Calculated properties

According to DFT (r2SCAN), the (100) facet of As4Ba4Sr (Cmce, orthorhombic) has a surface energy σ of 0.57 J m-2.
At the DFT (r2SCAN) level, MgBeC (P63/mmc) shows an atomic volume of 9.5 Å³ per atom.
At the r2SCAN+rVV10 level, Ga3Se4 (P-43m, cubic) shows a ΔEf of -0.55 eV atom⁻¹.
According to the study of a defect (r2SCAN+rVV10, against HSE06's band edges), the point defect H_{i} in AlI5NbSe2 (C2/m, monoclinic) has a ΔHf of the defect at EF = E_VBM + Eg/2 in its most favorable growth limit of 0.95 eV.
According to r2SCAN+rVV10, Ge4KNb16Te16 (P4/m, tetragonal) has a net spin moment of 0.00 μB per atom.
According to hybrid DFT (HSE06), CeHf2Mn2O8 (C2/m, monoclinic) has a net spin moment of 0.00 μB per atom.
At the DFT (r2SCAN) level, the (331) facet of half-Heusler HfRhSb (remark: may be polar) shows a surface energy σ of 1.92 J m-2.
According to r2SCAN+rVV10, Ba2ScInTe5 (Cmc21) has an atomic volume of 35.3 Å³ per atom.
According to HSE06, with the vacuum from r2SCAN+rVV10, the (001) facet of B5Bi2O12Tl (Pnma, orthorhombic) has a depth of the HSE06 conduction band edge below the vacuum level at the most stable surface of 4.83 eV.
According to DFT (r2SCAN), NiPt2Zn (P4/mmm) has a ΔEf of -0.36 eV atom⁻¹.
According to DFT (PBEsol), CCdTa2 (R-3m, rhombohedral) has a crystal density of 13.25 g/cm³, an E_compound − E_competing phases of 70 meV/atom and a Fermi-level density of states of 0.36 per eV per atom.
According to PBEsol against the same mixture relaxed again, AlHf2N MAX phase (compare: mixture) has a ΔE vs. competing-phase mixture (PBEsol) of 4 meV/atom.